A (010)-oriented surface of intermetallic W2Mo (#65) (slab thickness = 14.3 Å) was studied in MACE-MPA-0 (machine-learned potential), where its surface formation energy equals 3.7 J m⁻².
Within MACE-MPA-0 (machine-learned potential), the (001) surface of GeSiO4 (P21) (14.1 Å film) is found to have a surface formation energy of 1.4 J m⁻².
Within PET-OMat-S (machine-learned potential), a (10-11)-oriented surface of AlB2-type niobium diboride (#191) (slab thickness = 12.5 Å) is found to have a surface formation energy of 1.9 J m⁻².
Within LDA, the (11-20) surface of BeZrB (P-6m2) (8.5 Å film) (remark: doubtful: it includes the strain energy of another functional's geometry) is found to have a surface formation energy of 3.2 J m⁻².
Within PBE, the (111) surface of L12 MnPt3 (Pm-3m) (6.7 Å film) (remark: doubtful: it includes the strain energy of another functional's geometry) is found to have a surface formation energy of 1.6 J m⁻².
A (010)-oriented surface of intermetallic TiW5 (#65) (slab thickness = 20.2 Å) was studied in PET-MAD-S 1.6 (machine-learned potential), where its surface formation energy equals 3.5 J m⁻².
Within LAK, the (100) surface of In3P2As (I-4m2) (8.5 Å film) (remark: doubtful: it includes the strain energy of another functional's geometry) is found to have a surface formation energy of 0.7 J m⁻².
A (001)-oriented surface of magnesia (#225) (slab thickness = 17.0 Å) was studied in PET-OMat-S (machine-learned potential), where its surface formation energy equals 0.9 J m⁻². In the lab, the (001) surface of MgO (Fm-3m) shows a surface energy of 1.2 J/m² ((001) face, extrapolated to 0 K).
Within PBEsol, a (11-20)-oriented surface of AuAlTe2 (gold aluminum telluride) (#160) (slab thickness = 6.7 Å) is found to have a surface formation energy of 0.2 J m⁻².
A (100)-oriented surface of lanthanum monosilicide (#63) (slab thickness = 11.5 Å) was studied in SevenNet-l3i5 (machine-learned potential), where its surface formation energy equals 1.0 J m⁻².
A (001)-oriented surface of orthorhombic nickel germanide (slab thickness = 11.5 Å) was studied in PET-OMat-S (machine-learned potential), where its surface formation energy equals 1.2 J m⁻².
Within PBEsol, a (001)-oriented surface of titania (#62) (slab thickness = 9.0 Å) is found to have a surface formation energy of 0.8 J m⁻². In the lab, TiO2 (rutile, P42/mnm) shows a mean surface energy of 2.2 J/m² (anhydrous surface).
Within rigid-ion Morse (force field), a (100)-oriented surface of ordered Mg0.6Zn0.4O (#12) (slab thickness = 12.9 Å) is found to have a surface formation energy of 2.8 J m⁻².
A (100)-oriented surface of InAl2As2Sb (#44) (slab thickness = 8.4 Å) was studied in r²SCAN+D3(BJ) (remark: doubtful: it includes the strain energy of another functional's geometry), where its surface formation energy equals 0.8 J m⁻².
Within rigid-ion Morse (force field), the (001) surface of MgGeO3 (C2/m) (5.9 Å film) is found to have a surface formation energy of 1.2 J m⁻².
The (100) surface of BaFe2PAs (I4mm) (5.8 Å film) was studied in r²SCAN (remark: doubtful: it includes the strain energy of another functional's geometry), where its surface formation energy equals 1.5 J m⁻².
Within PET-OMat-S (machine-learned potential), a (001)-oriented surface of intermetallic TiAl4 (#71) (slab thickness = 21.1 Å) is found to have a surface formation energy of 1.4 J m⁻².
The (010) surface of NbW2 (Cmmm) (9.1 Å film) was studied in PBE, where its surface formation energy equals 2.9 J m⁻².
Within rigid-ion Morse (force field), the (11-20) surface of Al2O3 (R3m) (6.0 Å film) is found to have a surface formation energy of 2.3 J m⁻². Measurements on Al2O3 (phase not stated) find a mean surface energy of 0.905 J/m² (face).
A (11-20)-oriented surface of zinc tin nitride (#156) (slab thickness = 5.1 Å) was studied in RPBE (remark: doubtful: it includes the strain energy of another functional's geometry), where its surface formation energy equals 1.2 J m⁻².
Within PBE, a (111)-oriented surface of intermetallic CuAl3 (#221) (slab thickness = 9.0 Å) (remark: doubtful: it includes the strain energy of another functional's geometry) is found to have a surface formation energy of 0.7 J m⁻².
A (100)-oriented surface of intermetallic MnFeNi2 (#119) (slab thickness = 3.6 Å) was studied in MACE-MPA-0 (machine-learned potential), where its surface formation energy equals 1.9 J m⁻².
A (11-20)-oriented surface of Zn3S2Se (#156) (slab thickness = 7.7 Å) was studied in PBE+D3(BJ) (remark: doubtful: it includes the strain energy of another functional's geometry), where its surface formation energy equals 0.6 J m⁻².
A (10-11)-oriented surface of ilmenite-type LN (slab thickness = 13.0 Å) was studied in PBE, where its surface formation energy equals 0.6 J m⁻².
A (100)-oriented surface of intermetallic MoPt (#51) (slab thickness = 6.8 Å) was studied in PET-MAD-S 1.6 (machine-learned potential), where its surface formation energy equals 2.6 J m⁻².
A (010)-oriented surface of intermetallic TiMo (#65) (slab thickness = 21.0 Å) was studied in EAM (force field), where its surface formation energy equals 1.8 J m⁻².
Within PBE, a (110)-oriented surface of intermetallic Ni3Al4 (#12) (slab thickness = 10.9 Å) is found to have a surface formation energy of 1.6 J m⁻².
Within PBEsol, a (0001)-oriented surface of rhombohedral indium(III) oxide (slab thickness = 7.3 Å) is found to have a surface formation energy of 1.1 J m⁻².
Within PBE, a (100)-oriented surface of ordered Hf0.5Zr0.5Al3 (#107) (slab thickness = 6.0 Å) (remark: doubtful: it includes the strain energy of another functional's geometry) is found to have a surface formation energy of 1.7 J m⁻².
A (110)-oriented surface of HfTiNbN3 (hafnium titanium niobium nitride) (#107) (slab thickness = 8.7 Å) was studied in PBEsol, where its surface formation energy equals 1.5 J m⁻².
Within PET-MAD-S 1.6+D3(BJ) (machine-learned potential), the (110) surface of zinc-blende InP (F-43m) (10.3 Å film) is found to have a surface formation energy of 0.9 J m⁻². When the (110) surface of InP (F-43m) is measured, the surface energy is 0.86 J/m² ((110) face, fracture surface energy).
Within PET-OMAD-S (machine-learned potential), a (11-20)-oriented surface of PtCoOSe (#160) (slab thickness = 9.4 Å) is found to have a surface formation energy of 0.8 J m⁻².